Computed values

amorphous InGaZnO4 (cooled at 3 K/ps), O atom (bonded to 2 In and 1 Ga; 2.93 Å from the defect) at an O vacancy (charge 0; the missing O was bonded to 2 In and 1 Ga; nearest metals Ga at 1.5 Å, In at 1.8 Å, In at 2.4 Å, Zn at 3.2 Å and Zn at 3.2 Å) | DFT (r2SCAN) (remark: such values missed their lab check; a learned potential made the glass) | ¹⁷O NMR quadrupolar coupling parameter C_Q: 3.95 MHz | asymmetry parameter of the nuclear quadrupole interaction: 0.48
alpha-quartz silicon dioxide [No. 154], (Al_Si + F_i) complex, charge +1, spin 1/2, about C1 symmetry, nucleus: O with 1 Si at 1.62 Å and 1 Al at 1.69 Å, 2.63 Å from the atom with the most spin | hybrid DFT (HSE06) (remark: a lower, rearranged state exists; HSE06, which gave the structure, may spread the hole too far) | ¹⁷O principal hyperfine coupling constant (smallest in magnitude): 28.7 MHz | intermediate-magnitude principal value of the ¹⁷O hyperfine tensor: 29.4 MHz | oxygen-17 hyperfine interaction tensor eigenvalue farthest from zero: -111 MHz | core contribution to the ¹⁷O Fermi contact term: 39.3 MHz